InGaS2 [R3m], 2D form, 1 layer by LDA → computed minimum direct band gap 2.059 eV
Na4Br3Cl [Pm-3m], Te_Br defect, 8.33% Te by rVV10 → computed widest DOS gap near the Fermi level E_F 2.557 eV, computed ε(lowest unoccupied) − ε(highest occupied) 0.099 eV
WS2, V_W⁰ defect in a sheet, 36-atom cell by HSE06 (remark: doubtful) → computed widest DOS gap near the Fermi level E_F 0.798 eV
ScInAl2N4 [P3m1], (11-20) surface, 6.6 Å film by r2SCAN+D3(BJ) → ionization energy 4.95 eV